Simulation summary

Calculations on Sb-doped 4H-SiC (P6₃mc, 1.0×10²¹ cm⁻³, 2.08% of Si sites substituted) (periodic array of neutral dopants, site beside 4 C (hexagonal), at the undoped r2SCAN lattice, site symmetry 3m, no spin-orbit coupling) with TASK on r²SCAN geometries (remark: not checked against measurements) yield a calculated energy gap of the pure host crystal of 2.954 eV.